Crystal; Symmetry; System; Functional; Result
indium sulfide; Cc, #9; -; r2SCAN+rVV10; m_e* 0.23 m_e
GaFe3La3; Cmcm, #63; -; r2SCAN; "number of 4s electrons per gallium atom in filled states 1.3; normalized first moment of the occupied Ga 4s projected density of states about E_F -6.56 eV; number of 4p electrons per gallium atom in filled states 2.5; normalized first moment of the occupied Ga 4p projected density of states about E_F -2.06 eV"
cristobalite-He II (HeSiO2); -; -; r2SCAN; "average Bader volume of He 10.9 Å^3; average Bader volume of Si 2.6 Å^3; average Bader volume of O 17.8 Å^3"
HfBaSe3; Cmcm, #63; -; r2SCAN+rVV10; "magnitude of e²qQ/h at the Hf site 707 MHz; highest Hf NQR frequency 145 MHz"
W6PCl17; C2; -; r2SCAN+U+rVV10; "electron mass 4° off the ab-plane normal 26 m_e; electron effective mass m_e* at 4° from a 44 m_e"
Cu3BrCl3; P63/m; -; r2SCAN+U+rVV10; "magnitude of e²qQ/h at the Br site 158 MHz; highest Br NQR frequency 78.8 MHz; chlorine electric field gradient (V_zz) -13.1 ×10²¹ V/m²; Cl-site field-gradient asymmetry parameter 0.14; magnitude of e²qQ/h at the Cl site 25.9 MHz; highest Cl NQR frequency 13.0 MHz"
Cu2MgCa; Pnma, #62; -; r2SCAN; "hyperbolic bandwidth 0.00 eV; mean imaginary part of the interband dielectric function from 800 to 2500 nm 55"
PtIrCoTa; Pmmm, #47; -; r2SCAN; "magnitude of e²qQ/h at the Co site 20.3 MHz; highest Co NQR frequency 4.05 MHz"
La4Sn2P; C2/m; -; r2SCAN; total spin magnetic moment with spin-orbit coupling 1.58 μB per formula unit
GaMnTi; P63/mmc, #194; -; r2SCAN; "Bader partial charge averaged over Ti sites 1.10 e; Bader partial charge averaged over Mn sites -0.16 e; Bader partial charge averaged over Ga sites -0.94 e"
MgBaSb2; I4/mmm, #139; -; r2SCAN+rVV10; "Mg–Sb nearest-neighbor distance 2.87 Å; d_NN(Sb–Sb) 3.21 Å; Ba–Sb nearest-neighbor distance 3.57 Å"
Nb7Zr; R-3m, #166; -; r2SCAN; "ħω_p 6.95 eV; r.m.s. Fermi speed 4.71 ×10⁵ m/s; bulk resistivity × electron mean free path 5.19 ×10⁻¹⁶ Ω m²; lowest Drude plasma frequency 6.90 eV; maximum Drude plasma frequency 6.97 eV; ρλ product along the best axis 5.16 ×10⁻¹⁶ Ω m²"
MgMn6O12; Cc; -; r2SCAN+U shifted to the HSE06 gap; "static refractive index n(0) 2.39; optical dielectric constant 5.72; n(589 nm) 2.55; optical birefringence (λ → ∞) 0.261; birefringence at a wavelength of 589 nm 0.273; constringence 11"
CuLiF2; R-3m, #166; -; r2SCAN; "E_hull 51 meV/atom; cohesive energy 4.03 eV per atom; D_calc 4.35 g cm⁻³"
GdYbCd2; Fm-3m; 155Gd Mössbauer spectrum; r2SCAN; "δ(Gd) relative to the SmPd3 source 0.30 mm/s; e²qQ for Gd 0.37 mm/s; gadolinium electric field gradient (V_zz) 0.84 ×10²¹ V/m²; Gd-site field-gradient asymmetry parameter 0.00"
ScMoNi6; Pmm2; -; r2SCAN; "elastic constant C11 363 GPa; elastic constant C12 127 GPa; elastic constant C13 151 GPa; elastic constant C22 317 GPa; elastic constant C23 137 GPa; elastic constant C33 304 GPa"
Pd8Fe; I4/mmm, #139; -; r2SCAN; "number of 3d electrons per iron atom in filled states 6.3; normalized first moment of the occupied Fe 3d projected density of states about E_F -4.08 eV; number of 4d electrons per palladium atom in filled states 9.3; normalized first moment of the occupied Pd 4d projected density of states about E_F -2.72 eV"
InLaS3; P21/m, #11; -; r2SCAN+rVV10 shifted to the HSE06 gap; "photon energy at which the direct absorption coefficient reaches 1 μm⁻¹ 2.97 eV; calculated absorption onset energy minus bandgap 0.16 eV; photon energy at which the direct absorption coefficient reaches 10 μm⁻¹ 3.42 eV; direct-transition absorption coefficient α(589 nm) 0.00 per μm; ideal solar cell efficiency η (thickness L = 0.5 μm, direct absorption) 4.5 %"
Y3Sc2In3; Immm; -; r2SCAN; "ħω_p (intraband, unscreened) 2.69 eV; minimum unscreened plasma energy over polarizations 1.75 eV; lowest plasmon energy 12.54 eV; solar absorptance of an opaque sample 44 %; daylight transmission at 10 nm thickness 23 %; hyperbolic bandwidth 0.00 eV"
SrLiRb2Cl5; Cmc21, #36; -; r2SCAN with spin–orbit coupling; "hole-band spin splitting 0.00 meV; k-linear spin-splitting coefficient of the valence band 0.06 eV Å; conduction-band spin splitting Δ_c 0.00 meV"
marcasite chromium diantimonide; -; -; r2SCAN; "number of 3d electrons per chromium atom in filled states 5.0; normalized first moment of the occupied Cr 3d projected density of states about E_F -1.79 eV; number of 5s electrons per antimony atom in filled states 1.7; normalized first moment of the occupied Sb 5s projected density of states about E_F -9.16 eV; number of 5p electrons per antimony atom in filled states 3.4; normalized first moment of the occupied Sb 5p projected density of states about E_F -2.69 eV"
SnFe2MnN; P4/mmm, #123; -; r2SCAN; "number of 5p electrons per tin atom in filled states 3.2; normalized first moment of the occupied Sn 5p projected density of states about E_F -3.95 eV; number of 2p electrons per nitrogen atom in filled states 4.4; normalized first moment of the occupied N 2p projected density of states about E_F -6.30 eV"
La2MnVO6; P21/c; -; r2SCAN+U shifted to the HSE06 gap; "calculated absorption onset energy minus bandgap 0.06 eV; photon energy at which the direct absorption coefficient reaches 10 μm⁻¹ 1.99 eV; direct-transition absorption coefficient α(589 nm) 17 per μm; ideal solar cell efficiency η (thickness L = 0.5 μm, direct absorption) 25.4 %"
InSiS3; P-31m, #162; -; GW (G₀W₀@r2SCAN); "calculated smallest valence-to-conduction band separation at the same k-point 3.24 eV; Z factor at the valence band edge 0.77; quasiparticle renormalization factor Z at the CBM 0.80; calculated band gap with SOC 2.43 eV; calculated SOC-corrected minimum direct gap 3.22 eV"